DFT results

MACE-MPA-0 (machine-learned potential) gives Sb3Ga3P2As4 in Cm a cell volume per atom of 24.8 Å^3/atom.
DFT (LDA) predicts that zinc-blende SiGe has a cell volume per atom of 21.1 Å^3/atom.